DFT results

Within r2SCAN meta-GGA, monoclinic Ca<sub>2</sub>Mo<sub>2</sub>Si<sub>2</sub>C (space group C2/m) is found to have a plasma frequency of 2.31 eV, a √⟨v_F²⟩ of 3.00 ×10⁵ m/s, a ρ<sub>0λ</sub> product of 29.1 ×10⁻¹⁶ Ω m², a ħω_p,min of 1.98 eV, a maximum plasma frequency of 2.62 eV and a product of bulk resistivity and mean free path (ρ<sub>0λ</sub>) along the optimal axis of 23.7 ×10⁻¹⁶ Ω m².
rhombohedral Zr<sub>2</sub>Mn<sub>3</sub>Ni (space group R-3m) was studied in r2SCAN meta-GGA, where its net spin moment equals 1.23 μ_B/atom.